Computed values

Formula & Symmetry & Case & Method & Density of states within about 0.4 eV of the Fermi level [states/eV per atom] \\
\hline
Ti5Si3 (pentatitanium trisilicide) & P63/mcm & copper substitutional on silicon (Cu_{Si}), with 16.7% copper & HSE06 hybrid DFT & 0.495 \\